Calculated properties

We ran DFT (r2SCAN) on Ga3Pd4Ge [R3] and found that its formation energy is -0.6 eV/atom. When Ti4C2SbS [P-6m2] is calculated with DFT (r2SCAN), the plasma frequency is 3.91 eV, the rms Fermi velocity is 4.34 ×10⁵ m/s, the resistivity times mean free path is 15.7 ×10⁻¹⁶ Ω m², the lowest plasma frequency is 2.67 eV, the highest plasma frequency is 4.40 eV and the resistivity times mean free path along best axis is 12.4 ×10⁻¹⁶ Ω m².